{"compound": "In5Bi6", "space_group": "Immm", "method": "r²SCAN+rVV10", "optical absorption per unit volume of a small spherical particle in water between 400 and 700 nm [μm²/μm³]": 8.0, "optical absorption per unit volume of a small spherical particle in water between 700 and 1350 nm [μm²/μm³]": 2.3}
{"compound": "Ga2Ti5Sb", "space_group": "I4/mcm", "method": "DFT-r2SCAN", "Ga-site Vzz [×10²¹ V/m²]": -5.02, "electric field gradient asymmetry η at the gallium nucleus": 0.47, "magnitude of the Ga quadrupole coupling constant [MHz]": 20.7, "Ga NQR frequency ν_NQR (highest line) [MHz]": 10.7, "Sb-site Vzz [×10²¹ V/m²]": 3.81, "electric field gradient asymmetry η at the antimony nucleus": 0.17}
{"compound": "WTiSi", "space_group": "Pnma", "method": "DFT-r2SCAN", "remark": "metallic, and in good metals electrons carry most of the heat", "B/G": 1.79, "P-wave velocity VP [km s⁻¹]": 6.18, "shear sound velocity [km s⁻¹]": 3.50, "average sound velocity [km s⁻¹]": 3.89, "Debye temp. [K]": 468, "minimum phonon thermal conductivity [W m⁻¹ K⁻¹]": 1.2}
{"compound": "Bi2FeHfO6", "space_group": "P21/c", "method": "r²SCAN+U", "closest Fe–O contact distance [angstrom]": 2.08, "closest Hf–O contact distance [angstrom]": 2.09, "closest Bi–O contact distance [angstrom]": 2.23}
{"compound": "Nb3SbP6O24", "space_group": "R3", "method": "DFT-r2SCAN", "valence-band separation Ev1 − Ev2 [eV]": 1.49}
{"compound": "ZnNiMgY", "space_group": "F-43m", "method": "DFT-r2SCAN", "remark": "metallic, and in good metals electrons carry most of the heat", "B/G": 2.21, "P-wave velocity VP [km s⁻¹]": 4.72, "shear sound velocity [km s⁻¹]": 2.51, "average sound velocity [km s⁻¹]": 2.80, "Debye temp. [K]": 318, "minimum phonon thermal conductivity [W m⁻¹ K⁻¹]": 0.79}
{"compound": "Pt3La3Sb4", "space_group": "I-43d", "method": "r²SCAN+rVV10", "E_form [eV/atom]": -1.19}
{"compound": "iron monoboride", "space_group": "Cmcm", "method": "DFT-r2SCAN", "unscreened free-carrier plasma energy ħω_p [eV]": 5.42, "smallest eigenvalue of the unscreened plasma frequency tensor [eV]": 4.88, "solar absorptance αs (opaque) [%]": 43, "fraction of daylight transmitted by a 10-nm-thick film [%]": 29, "width of the photon-energy range with hyperbolic dispersion [eV]": 0.00, "mean imaginary part of the interband dielectric function from 800 to 2500 nm": 26}
{"compound": "FeMg6O8", "space_group": "Fm-3m", "method": "r²SCAN+U", "effective mass of electrons [m_e]": 1.30}
{"compound": "SrPdSi", "space_group": "P21/c", "method": "DFT-r2SCAN", "ωp [eV]": 2.53, "root-mean-square Fermi velocity [×10⁵ m/s]": 4.68, "product of electrical resistivity ρ and carrier mean free path λ [×10⁻¹⁶ Ω m²]": 37.2, "minimum plasma energy ħω_p [eV]": 2.24, "largest principal plasma frequency [eV]": 2.78, "ρ0λ along the best axis [×10⁻¹⁶ Ω m²]": 32.6}
{"compound": "SnGaRh2Ca", "space_group": "P4/nmm", "method": "DFT-r2SCAN", "volume [Å^3/atom]": 19.7}
{"compound": "NiFeCaP2", "space_group": "I-4m2", "method": "DFT-r2SCAN", "mean Bader effective charge QB of Ca [e]": 1.40, "mean Bader effective charge QB of Fe [e]": 0.40, "mean Bader effective charge QB of Ni [e]": -0.02, "mean Bader effective charge QB of P [e]": -0.89}
{"compound": "K3Ac2PuSe6", "space_group": "C2/m", "method": "DFT-HSE06", "computed Eg^dir [eV]": 2.93}
{"compound": "Cd2Fr3Cl7", "space_group": "I4/mmm", "method": "DFT-HSE06", "computed bandgap [eV]": 3.82}
{"compound": "RbCsF3", "space_group": "Cm", "method": "DFT-r2SCAN", "E_form [eV/atom]": -2.35}
{"compound": "ordered La2Se0.5S2.5", "space_group": "Immm", "method": "r²SCAN+rVV10", "effective mass of electrons along the crystallographic b axis [m_e]": 0.33, "conduction-band effective mass along a [m_e]": 0.34}
{"compound": "Zr5Ir6Zn", "space_group": "Immm", "method": "DFT-r2SCAN", "Re(ε) at 633 nm": 1.8, "absorptive part ε2 of the complex permittivity for 633 nm light": 25}
{"compound": "NbAmRa2O6", "space_group": "Fm-3m", "method": "DFT-r2SCAN", "per-atom electron population of the occupied O(2p) states": 5.0, "centre of gravity of the occupied O 2p states with respect to the top of the valence band [eV]": -4.09}
{"compound": "BiSrBa", "space_group": "F-43m", "method": "r²SCAN+rVV10", "closest Ba–Bi contact distance [angstrom]": 3.52, "closest Sr–Bi contact distance [angstrom]": 3.52}
{"compound": "TlSrMnCl5", "space_group": "C2/c", "method": "r²SCAN+U+rVV10", "mean local plus induced spin moment per Mn atom [μB]": 5}
{"compound": "Mg2Cu7Al12", "space_group": "P-6", "method": "DFT-r2SCAN", "elastic shear modulus [GPa]": 35.1, "modulus of elasticity [GPa]": 92.5, "ν": 0.32, "crystallographic density Dx [g/cm³]": 4.35, "hydrostatic bulk modulus [GPa]": 68.0, "universal anisotropic index": 9.2}
{"compound": "PaLiNS", "space_group": "R-3m", "method": "r²SCAN shifted to the HSE06 gap", "long-wavelength refractive index": 3.81, "electronic part of the relative permittivity (εel)": 14.5, "refractive index at 589 nm": 2.22, "static electronic birefringence": 0.696, "birefringence Δn at 589 nm": 0.040, "threshold energy for direct absorption of 1 per micrometer [eV]": 0.72}
{"compound": "SbSF", "space_group": "Pnma", "method": "DFT-r2SCAN", "r2SCAN band gap before spin-orbit correction [eV]": 1.62}
{"compound": "Ti2S3", "space_group": "R-3", "method": "DFT-r2SCAN", "density of states at the Fermi energy [per eV per atom]": 0.58}
{"compound": "TlBr2Cl", "space_group": "Pnna", "method": "r²SCAN+rVV10", "per-atom electron population of the occupied Tl(6s) states": 1.1, "centre of gravity of the occupied Tl 6s states with respect to the top of the valence band [eV]": -5.61, "per-atom electron population of the occupied Tl(6p) states": 1.4, "per-atom electron population of the occupied Br(4p) states": 5.2, "centre of gravity of the occupied Br 4p states with respect to the top of the valence band [eV]": -1.27, "per-atom electron population of the occupied Cl(3p) states": 5.4}
{"compound": "Cs2ThCl4F2", "space_group": "C2/m", "method": "r²SCAN+rVV10", "F-site Vzz [×10²¹ V/m²]": -0.82, "electric field gradient asymmetry η at the fluorine nucleus": 0.34}
{"compound": "Pb2Na2Ge2O7", "space_group": "P-3", "method": "DFT-r2SCAN", "Na-site Vzz [×10²¹ V/m²]": 0.27, "electric field gradient asymmetry η at the sodium nucleus": 0.00, "magnitude of the Na quadrupole coupling constant [MHz]": 0.690, "Na NQR frequency ν_NQR (highest line) [MHz]": 0.345, "Pb-site Vzz [×10²¹ V/m²]": -38.2, "electric field gradient asymmetry η at the lead nucleus": 0.00}
{"compound": "BiLa4NSe2", "space_group": "Cmcm", "method": "r²SCAN+rVV10", "ωp [eV]": 2.05, "root-mean-square Fermi velocity [×10⁵ m/s]": 2.91, "product of electrical resistivity ρ and carrier mean free path λ [×10⁻¹⁶ Ω m²]": 35.7, "minimum plasma energy ħω_p [eV]": 1.35, "largest principal plasma frequency [eV]": 2.33, "ρ0λ along the best axis [×10⁻¹⁶ Ω m²]": 27.8}
{"compound": "Sr7La", "space_group": "Fm-3m", "method": "DFT-r2SCAN", "unscreened free-carrier plasma energy ħω_p [eV]": 2.06, "energy of the lowest plasmon mode [eV]": 4.33, "transparency bandwidth above the plasmon resonance [eV]": 0.21, "plasmonic FOM (−Re ε/Im ε) at 633 nm": 0.68, "solar absorptance αs (opaque) [%]": 40, "fraction of daylight transmitted by a 10-nm-thick film [%]": 51}
{"compound": "Be3Cs4O5", "space_group": "C2/c", "method": "r²SCAN shifted to the HSE06 gap", "threshold energy for direct absorption of 1 per micrometer [eV]": 5.09, "computed energy difference ΔE (absorption onset minus band gap) [eV]": 0.33, "threshold energy for direct absorption of 10 per micrometer [eV]": 5.53, "linear absorption coefficient (direct transitions, 589 nm) [per μm]": 0.00, "η_max of an ideal 0.5 μm thick solar cell (direct transitions only) [%]": 0.0}
{"compound": "Be3SrO4", "space_group": "P-62c", "method": "r²SCAN shifted to the HSE06 gap", "threshold energy for direct absorption of 1 per micrometer [eV]": 6.16, "computed energy difference ΔE (absorption onset minus band gap) [eV]": 0.43, "threshold energy for direct absorption of 10 per micrometer [eV]": 6.80, "linear absorption coefficient (direct transitions, 589 nm) [per μm]": 0.00, "η_max of an ideal 0.5 μm thick solar cell (direct transitions only) [%]": 0.0}
{"compound": "RuY3O7", "space_group": "Amm2", "method": "r²SCAN shifted to the HSE06 gap", "computed energy difference ΔE (absorption onset minus band gap) [eV]": 0.25, "threshold energy for direct absorption of 10 per micrometer [eV]": 3.01, "linear absorption coefficient (direct transitions, 589 nm) [per μm]": 0.00, "η_max of an ideal 0.5 μm thick solar cell (direct transitions only) [%]": 10.2}